Simulation summary

MS-B86bl predicts that SnAl5Rh2Y6Ge4 (space group Amm2) has an average DOS within approximately ±0.4 eV of the Fermi level of 0.359 states/eV per atom.
DFT-LDA predicts that HfZrTi2Te8 (space group P2/m) has an average DOS within approximately ±0.4 eV of the Fermi level of 0.465 states/eV per atom.
r2SCAN meta-GGA predicts that MnGaLi2Se4 (space group P2/m) (no spin) has an average DOS within approximately ±0.4 eV of the Fermi level of 0.833 states/eV per atom.
MS-B86bl gives Ni3Pt5 (space group Cmmm) (no spin) an average DOS within approximately ±0.4 eV of the Fermi level of 1.652 states/eV per atom.